Computed values

ordered GaTe0.25Se0.5S0.25 (No. 156), P3m1 order with 12% unlike pairs by MACE-MPA-0+D3(BJ) (machine-learned potential) => C44 11.30 GPa, ω_max(Γ) of the simulation cell 297.5 cm-1, energy difference ΔE with respect to the P3m1 arrangement having 25% dissimilar-atom pairs 0.777 meV per atom
vanadium molybdenum carbide (VMoC2) (No. 166) by PET-OMat-S (machine-learned potential) => C44 203.0 GPa, Poisson's ratio (Hill) 0.237, isotropic aggregate VP 8.539 km/s, transverse sound velocity vt of the polycrystalline aggregate 5.013 km/s, Debye temperature from elastic constants 775.5 K